Crystal & Space group & System & Method & Remark & Magnetic moment per atom [μB per atom] & measured \\
\hline
Ni & Fm-3m & - & DFT (LDA) & - & 0.58 & saturation moment per atom 0.61 μB (fcc) \\
LuYO4 & - & (010)-cut slab, about 7 Å thick, orientation given in the ordered crystal's axes, with dysprosium in place of the outermost lutetium & DFT-PBEsol & - & 0.42 & - \\
Li14MnCuO9 & P3 & - & HSE12s & - & 0.24 & - \\
Hf2MnRh (110) & P4/mmm & film thickness 11.2 Å & DFT (r2SCAN) & - & 0.31 & - \\
IrCo8 & I4/mmm & (001) surface, 7.0 Å film & hybrid DFT (HSE06) & doubtful: the cells may be in different spin or electronic states, so their differences needn't come from the stated change & 1.87 & - \\
NdTeCl & P4/nmm & (001) surface, 8.0 Å film & DFT-PBEsol & - & 1.00 & - \\
FePt2Ni & I-4m2 & - & MS-B86bl & - & 1.17 & - \\
HfTaMn2 (110) & P4/mmm & film thickness 8.7 Å & DFT-PBEsol & - & 0.46 & - \\
PbFCl-type CeOCl & P4/nmm & (100) surface, 4.0 Å film & PBEsol+U & - & 0.33 & - \\
MnCoPt4Ni8 & P-1 & - & DFT-PBEsol & - & 0.82 & - \\
Cs2SrMnBr6 (10-10) & P-3m1 & film thickness 13.3 Å & SOGGA & - & 0.50 & - \\
L10 FeNi (110) & P4/mmm & film thickness 8.7 Å & DFT (LDA) & - & 1.66 & - \\
FeCo2Pt & - & (100) film, about 7 Å thick, with Cu for the outermost Fe & hybrid DFT (HSE06) & - & 1.54 & - \\
VSe2 & P63/mmc & two-dimensional (2D) nanosheet, number of layers: 1 & DFT (r2SCAN) & - & 0.36 & - \\
half-Heusler MnAuSb & - & - & BEEF-vdW & - & 1.56 & - \\
MnFe2B (110) & I-4 & film thickness 11.8 Å & hybrid DFT (HSE06) & - & 2.29 & - \\
Fe7InC2 & Fm-3m & - & LAK & - & 1.91 & - \\
Fe3Pt2Ni & P4/mmm & (110) surface, 5.6 Å film & DFT-PBEsol & - & 1.78 & - \\
Sr2FeNbO6 & P21/c & - & r2SCAN+rVV10 & not the ground state & 0.50 & - \\
IrIn2O6 (001) & P42/mnm & film thickness 14.7 Å & DFT-PBEsol & - & 0.03 & - \\
VOF2 & Imm2 & - & LDA+U & - & 0.25 & - \\
Mn2FeGe (110) & F-43m & film thickness 4.0 Å & DFT (r2SCAN) & - & 2.70 & - \\
CaCo2Sn2 & I4/mmm & (100) surface, 4.2 Å film & MS1 & - & 0.70 & - \\
Mn4PdNi5 & Pmmm & - & DFT-PBEsol & - & 1.68 & - \\
NiAu (001) & P4/nmm & film thickness 6.9 Å & DFT-PBEsol & - & 0.28 & - \\
NiWO4 & P21/c & (010) surface, 9.3 Å film & hybrid DFT (HSE06) & - & 0.33 & - \\
NpPd2Ge2 (100) & I4/mmm & film thickness 6.2 Å & mBEEF & - & 0.89 & - \\
Cr4AgZnSe8 & F-43m & - & DFT (r2SCAN) & - & 0.81 & - \\
Nb2Cu3Al (10-10) & P63/mmc & film thickness 8.5 Å & DFT-PBEsol & - & 0.00 & - \\
L12 TbTl3 & - & - & LDA+U & not the ground state; doubtful: the cells may be in different spin or electronic states, so their differences needn't come from the stated change & 1.47 & - \\
Ti3IrCo2 & P-3m1 & (10-10) surface, 11.0 Å film & BEEF-vdW & - & 0.13 & - \\
CsRbMn2Br6 & P-6m2 & - & DFT-PBEsol & not the ground state & 1.00 & - \\